Rb₆Cd₈O₁₁ (space group #14), temperature: 200 | DFT-r2SCAN | four-phonon scattering fraction for heat-carrying modes at 200 K from the Boltzmann transport equation with r2SCAN: 11 % | thermal-conductivity-weighted median phonon mean free path at 200 K from r2SCAN BTE calculations: 11.8 nm